Computed values

Calculations on the reaction SiH3* → SiH2* + H* (decomposition of an adsorbed fragment; the group's H moves to a surface Al atom that is two bonds from its site, and its Si atom bonds to a surface As atom that is three or more bonds from its site) at two bonded surface atoms (Al-SiH3 and As-H) on AlAs(110) slab, otherwise clean (slab area 1.36 nm² per cell) with r2SCAN+rVV10 yield a new H-Al bond length in the product of 1.59 Å and a new Si-As bond length in the product of 2.48 Å.